reaction N2H4* → 2 NH2* on Ru(0001) precovered with 2.9 tmm per nm², 1.02 nm² cell, tmm: trimethylenemethane by harmonic transition-state theory on rev-vdW-DF2 (remark: this method missed its lab check on clean surfaces' barriers; any barrier to entering the layer is left out) => log₁₀ of the reaction probability per gas-surface collision at 300 °C, without blocking by the layer -2.2
reaction Ir(CH2CHCHCH2)(Cp)* → Ir(cyclo[CCHCHCHCH])(CH2CHCHCH2)* + H* on Ir(111) precovered with 5.6 NH per nm², A = 1.61 nm² by harmonic transition-state theory on optB88-vdW//rev-vdW-DF2 (remark: the same calculation in rev-vdW-DF2 missed its lab check on clean surfaces' barriers; the layer has a lower arrangement that the search missed; counts from the reactant's rearranged layer; the top may be too high, as its layer is in a higher form than the reactant's; the search may have missed a lower arrangement of the layer; any barrier to entering the layer is left out; may be too fast, as any rise to the separated fragments isn't counted) => log₁₀ of the reaction probability per gas-surface collision at 300 °C, without blocking by the layer -1.9
reaction MoH2(EtCp)2* → MoH2(cyclo[C(CHCH3)CHCHCHCH])(EtCp)* + H* on Mo(110) precovered with 1.7 (EtCp) per nm², A = 1.75 nm² by harmonic transition-state theory on optB88-vdW//rev-vdW-DF2 (remark: the same calculation in rev-vdW-DF2 missed its lab check on clean surfaces' barriers; may be too fast, as any rise to the separated fragments isn't counted) => log₁₀ of the reaction probability per gas-surface collision at 300 °C, without blocking by the layer 0.0
HCOOH(ads) → HCOO(ads) + H(ads) on Rh(211) with 1.7 nm⁻² of preadsorbed hexafluoroacetylacetonate, 1.78 nm² cell, hfac: hexafluoroacetylacetonate by harmonic transition-state theory on rev-vdW-DF2 (remark: this method missed its lab check on clean surfaces' barriers; the layer has a lower arrangement that the search missed; the search may have missed a lower arrangement of the layer; any barrier to entering the layer is left out) => log₁₀ of the reaction probability per gas-surface collision at 300 °C, without blocking by the layer 0.0